| crystal | symmetry | case | theory | result |
|---|---|---|---|---|
| TaWN2 | Pmm2, #25 | biaxial ε_∥ = -0.75%, (001) plane | r2SCAN meta-GGA | cell parameter a 2.859 Å; lattice constant b 8.634 Å; cell length c 5.034 Å; theoretical density 15.74 g/cm^3; average nearest-neighbor distance 2.192 Å; minimum first-shell distance around W 2.182 Å |
| PbCdS2 | P4/mmm, #123 | - | LAK | formation energy per atom -0.7 eV per atom |
| AgAuB2C2 | P-3m1, #164 | - | rev-vdW-DF2 | formation energy per atom 0.3 eV per atom |
| AlInO3 | R3c, #161 | biaxial ε_∥ = -0.8%, (0001) plane | DFT (PBEsol) | strain component in the direction normal to (0001) 0.598 % |